Crystal; Symmetry; Theory; Result
Nb3Mo2; I4/mmm, no. 139; DFT-r2SCAN; "Bader partial charge averaged over Nb sites 0.41 e; Bader partial charge averaged over Mo sites -0.61 e"
TiCo2Zn; P4/mmm; DFT-r2SCAN; "Bader partial charge averaged over Ti sites 1.37 e; Bader partial charge averaged over Co sites -0.69 e; Bader partial charge averaged over Zn sites 0.01 e"
MgZr2Ni9; P4/mmm, no. 123; DFT-r2SCAN; "Bader partial charge averaged over Mg sites 1.59 e; Bader partial charge averaged over Zr sites 1.56 e; Bader partial charge averaged over Ni sites -0.52 e"
W3Mo; Cmcm; DFT-r2SCAN; "Bader partial charge averaged over W sites -0.04 e; Bader partial charge averaged over Mo sites 0.13 e"
Ag2H2P2O7; Fddd; DFT-r2SCAN; "Bader partial charge averaged over Ag sites 0.76 e; Bader partial charge averaged over H sites 0.67 e; Bader partial charge averaged over P sites 3.87 e; Bader partial charge averaged over O sites -1.51 e"
La2ScPt2; P4/mbm, no. 127; DFT-r2SCAN; "Bader partial charge averaged over La sites 1.35 e; Bader partial charge averaged over Sc sites 0.97 e; Bader partial charge averaged over Pt sites -1.84 e"
ThSe2Cl2; C2/m, no. 12; r2SCAN+rVV10; "Bader partial charge averaged over Th sites 2.38 e; Bader partial charge averaged over Se sites -0.50 e; Bader partial charge averaged over Cl sites -0.69 e"
CaLa3N4; Pm-3m, no. 221; DFT-r2SCAN; "Bader partial charge averaged over Ca sites 1.47 e; Bader partial charge averaged over La sites 1.81 e; Bader partial charge averaged over N sites -1.73 e"